Simulation summary

With r²SCAN, we obtain for the recoil ejection of SiH2 from the surface of H-passivated Si(100)-2×1 (one H on every dimer atom) after an uptake of 0.8 HCl/nm² (SiH₂ recoiling as a unit along the outward normal, bound to the surface by 2 Si–Si bonds, its Si initially 1.78 Å below the uppermost atom, 1.18 nm² supercell at 0 K) (remark: this method missed its lab check on differences between elements' cohesive energies) an E_removal (neutral SiH₂ to infinite separation, unrelaxed) of 5.10 eV.